| Compound | Symmetry | System | Functional | Formation energy per atom [eV/atom] |
|---|---|---|---|---|
| (SrxCa1−x)2CuO3 (x = 0.1) | Immm | random alloy | r²SCAN | -2.40 |
| CdxMn1−xSe (x = 0.5) | P63mc | random alloy | r²SCAN+rVV10 | -0.81 |
| MnOs2F12 | P-1 | - | r²SCAN+U+rVV10 | -2.19 |
| Sr3V0.5Mn1.5O7 | I4/mmm | random alloy | r²SCAN+U | -2.75 |